DFT results

| crystal | symmetry | functional | remark | enthalpy of mixing ΔH_mix from the R3m end members Bi3SbSe2Te4 and As3SbSe2Te4 [meV per atom] |
|---|---|---|---|---|
| BiAs5Sb2Se4Te8 | Pm | MACE-MPA-0 (machine-learned potential) | doubtful: it includes the strain energy of another functional's geometry | 5.448 |
| BiAs2SbSe2Te4 | Pm | DFT-LDA | doubtful: it includes the strain energy of another functional's geometry | 22.97 |